First-principles data

Q: What does HSE06 with r2SCAN's spin-orbit shift give for a PtTe2/WSe2 van der Waals heterostructure?
A: The computed band gap of WSe2 is 1.720 eV and the computed band gap of PtTe2 is 0.646 eV.